Simulation summary

## pristine molybdenum (110) substrate, surface Mo atom (bonded to H and 10 Mo; level with the adsorbate-free surface's top heavy atom; one of 2 alike) beside reacted B2H6 (split into B2H5 (on Mo) and H (on Mo)), adsorption density 0.89 nm⁻²
RPBE ΔSCF on r2SCAN+rVV10 geometries results
remark: its lab check passed, but had no case like this; other products may be lower
core-level Mo 3d5/2 binding energy (from the Fermi level, calibrated to one measured line): 227.72 eV
core-level Mo 3d5/2 binding-energy shift (relative to the substrate's own line): -0.18 eV